Q: What does r²SCAN+rVV10 give for Rb7CaSbTe3 (Immm, No. 71)?
A: The enthalpy of formation is -1.08 eV per atom.

Q: What does DFT (r2SCAN) give for Ca3ZnSi2 (Pnma)?
A: The enthalpy of formation is -0.49 eV per atom.

Q: What does DFT (r2SCAN) give for Mg2TiIr2 (I4/mmm, No. 139)?
A: The enthalpy of formation is -0.71 eV per atom.

Task: estimate the DFT-PBEsol result for Ta6In3C4 (P-6m2, No. 187).
Answer: enthalpy of formation -0.51 eV per atom